First-principles data

WGe2 (I4/mmm) by BEEF-vdW -> density of states within about 0.4 eV of the Fermi level 0.266 states/eV per atom
Ru₂Ni₂Cu₃ (R3m) by r²SCAN+SOC -> density of states within about 0.4 eV of the Fermi level 0.998 states/eV per atom